Computed values

a-InZnO (In:Zn = 1:5), O atom (bonded to 1 In and 3 Zn; 3.14 Å from the defect) at an O vacancy holding two H (charge 0; as two H on metals; the missing O was bonded to 4 Zn; nearest metals Zn at 1.9 Å, Zn at 1.9 Å, Zn at 2.3 Å, Zn at 2.4 Å and Zn at 3.1 Å)
functional: LAK on r2SCAN geometries
remark: such values missed their lab check; a learned potential made the glass
C_Q(¹⁷O): 2.00 MHz

amorphous multicomponent oxide with In, Ga and Zn cations in a mole ratio of 4:1:1, O atom (bonded to 1 In and 3 Zn; 3.14 Å from the defect) at interstitial H (charge +1; as a hydroxyl; nearest metals Zn at 2.5 Å, In at 2.6 Å, In at 2.6 Å, In at 3.3 Å and Zn at 3.4 Å)
functional: HSE06 on r2SCAN geometries
remark: such values missed their lab check; a learned potential made the glass
C_Q(¹⁷O): 1.83 MHz